Simulation summary

amorphous InGaZnO4, O atom (neighbours Ga at 1.85 Å (which has 3 O), Zn at 2.01 Å (4 O), Zn at 2.04 Å (4 O), Zn at 2.12 Å (5 O); 3.21 Å from the defect) at an O vacancy (charge +1; the missing O was bonded to 2 In, 1 Ga and 1 Zn; nearest metals Ga at 1.7 Å, In at 2.4 Å, Zn at 2.6 Å, In at 2.8 Å and Zn at 3.2 Å)
functional: HSE06 on r²SCAN geometries
remark: not checked against measurements; a learned potential made the glass; this form is never the stable one in HSE06
¹⁷O Fermi contact term: -48.1 MHz
oxygen-17 principal hyperfine parameter A of smallest magnitude: -38.8 MHz
intermediate-magnitude principal component of the oxygen-17 hyperfine interaction: -39.3 MHz
oxygen-17 principal hyperfine parameter A of largest magnitude: -66.3 MHz